DFT results

| Formula | System | Method | Remark | Quadrupole coupling C_Q of ¹⁷O [MHz] | Field-gradient asymmetry η |
|---|---|---|---|---|---|
| amorphous InGaZnO4 (a-InGaZnO4) | O atom (bonded to 1 In, 2 Ga and 1 Zn; 3.80 Å from the defect) at an O vacancy holding one H (charge +1; as H on metal; the missing O was bonded to 1 In, 1 Ga and 1 Zn; nearest metals In at 1.9 Å, Ga at 2.3 Å, Zn at 2.4 Å, In at 2.8 Å and In at 3.4 Å) | r2SCAN | such values missed their lab check; a learned potential made the glass | -2.36 | 0.59 |